## Pt2PdNi3 intermetallic in P3m1, trigonal
r²SCAN results
density of electronic states g(E) within roughly 0.2 eV on either side of the Fermi level: 0.853 states/eV per atom
spin polarization ratio near the Fermi energy: -60.72 %
Voigt–Reuss–Hill shear modulus: 87.67 GPa
E_Hill: 231.1 GPa
elastic stiffness coefficient c11: 359.8 GPa
elastic stiffness coefficient c12: 159.6 GPa